Calculated properties

crystal, symmetry, theory, hyperbolic bandwidth [eV], absorptive part ε_2 of the interband dielectric function averaged from 800 to 2500 nm
HoCu2Ge2, #139, r2SCAN, 0.00, 27
Li3AuHg2In3, P-62m, r2SCAN, 0.00, 37
HfTiPdAu, #99, r2SCAN, 0.00, 38
Sc6MgRh5, Immm, r2SCAN, 0.00, 52
Zr6RhPt, #148, r2SCAN, 0.00, 55
Ba3Au4In4, #71, r2SCAN, 0.00, 36
Ba3In2GeSi, #44, r2SCAN, 0.22, 10
Ca4TlPb3, P4/mmm, r2SCAN, 0.00, 35